Calculated properties

AgCuSb in P4/nmm by optB86b-vdW → density of states within about 0.4 eV of the Fermi level 0.317 states/eV per atom
IrCu2Al4 in Cmmm, Ag substituting for Cu, 25% Ag by r²SCAN → density of states within about 0.4 eV of the Fermi level 0.215 states/eV per atom
Mg4Ni3Cu in C2/m by HSE12 → density of states within about 0.4 eV of the Fermi level 0.356 states/eV per atom
Sr2TiAlO6 in Fm-3m by HSE06 → density of states within about 0.4 eV of the Fermi level 0.351 states/eV per atom
V7Ru in Im-3m by PBEsol → density of states within about 0.4 eV of the Fermi level 1.297 states/eV per atom
Ta3W2Mo in Cmmm, Ag_Mo, 16.7% Ag doping by OFR2 → density of states within about 0.4 eV of the Fermi level 0.696 states/eV per atom
YbB2 in P6/mmm by r²SCAN (remark: doubtful: the average over energy may be far from the value at the Fermi level itself, and can even change the other way) → density of states within about 0.4 eV of the Fermi level 3.066 states/eV per atom
Ba3AlO5 in I4/mcm, Cd_Al, on 1 of 8 sublattice sites by r2SCAN+SOC → density of states within about 0.4 eV of the Fermi level 0.829 states/eV per atom
Ag3AuGeSb3 in P4/mmm by vdW-DF-C09 → density of states within about 0.4 eV of the Fermi level 0.489 states/eV per atom
ordered Ta0.6Nb0.4 in I4/mmm, Hf_Ta (next to 4 Nb and 4 Ta), on 1 of 15 sublattice sites by MS-PBEl → density of states within about 0.4 eV of the Fermi level 1.361 states/eV per atom
Mg2LaAg in F-43m, Au_Mg (next to 4 Ag and 4 Mg), on 1 of 16 sublattice sites by HISS → density of states within about 0.4 eV of the Fermi level 0.495 states/eV per atom
Bi6Te3S5 in Cm by rev-vdW-DF2 → density of states within about 0.4 eV of the Fermi level 0.308 states/eV per atom
La4Zr3TiSi4 in I-42m by PBEsol → density of states within about 0.4 eV of the Fermi level 1.171 states/eV per atom, energy of mixing from LaZrSi and LaTiSi in the P4/nmm structure 7.153 meV/atom
Y2IrRh in Fm-3m by HSE06 → density of states within about 0.4 eV of the Fermi level 0.296 states/eV per atom
Sc2SbTe in P4/mmm, P_Te, on 1 of 8 sublattice sites by r2SCAN+SOC → density of states within about 0.4 eV of the Fermi level 0.445 states/eV per atom
Ca2Cu3ZnGa4 in P-4m2 by BEEF-vdW → density of states within about 0.4 eV of the Fermi level 0.430 states/eV per atom